First-principles data

DFT-PBEsol gives YInAlGaO6 (R3) (+1% equibiaxial strain in (0001)) a computed bandgap energy of 2.67 eV.
hybrid DFT (HSE06) predicts that Al5GaP6 (P31m) (+0.8% equibiaxial strain in (0001)) has a computed bandgap energy of 2.48 eV.
DFT (r2SCAN) predicts that Ru2IrNi (Pmm2) has a computed bandgap energy of 0.00 eV.
PBE0 predicts that Ga3SbAs2 (P3m1) has a computed bandgap energy of 0.73 eV.